DFT results

KAsF<sub>6</sub> (potassium hexafluoroarsenate) [C2/m] by HISS → calculated minimum direct band gap 9.617 eV